Simulation summary

crystal  symmetry  system  theory  remark  result
YNp3Sb4  Pm-3m  -  PET-OMat-S (machine-learned potential)  -  volume 30 Å3/atom
Nb3Ir4Zn  P4/mmm  (110) surface, 6.1 Å film  DFT (PBEsol)  -  electronic DOS in a window of about ±0.2 eV centered on the Fermi energy 1.026 states/eV per atom
CaMnNiP2(1 0 0) slab  I-4m2  3.8 Å slab  rMS-RPBEl  -  calculated Eg 0.0 eV
AsITe  P21/m  neutral V_As center, calculated in a cell of 24 atoms  r2SCAN+D3(BJ)  -  mean outward displacement of first-shell atoms from the defect site -0.135 Å; largest displacement of a host atom 0.769 Å
Ca2RhZn3  P63/mmc  (10-10) surface, 9.2 Å film  hybrid DFT (HSE06)  -  WF 2.6 eV
FeRu8Sc6Sn3  Cm  dopants close together  DFT (r2SCAN)  doubtful: the reference from which the result counts may be unsound  pairwise interaction energy ΔE_int (positive = repulsive) 0.140 eV
FeMoPt14  P4/mmm  neutral Mo_Pt center (site 3 of 5), calculated in a cell of 32 atoms  DFT (PBEsol)  -  electronic DOS in a window of about ±0.4 eV centered on the Fermi energy 1.002 states/eV per atom; spin polarization around the Fermi energy -2.99 %; max. atomic spin moment ms 3.268 μ_B
In3La5O  Fmmm  Ge_In center (9-fold site), 1-in-12 replacement  MVS  doubtful: the average over energy may be far from the value at the Fermi level itself, and can even change the other way  electronic DOS in a window of about ±0.4 eV centered on the Fermi energy 0.717 states/eV per atom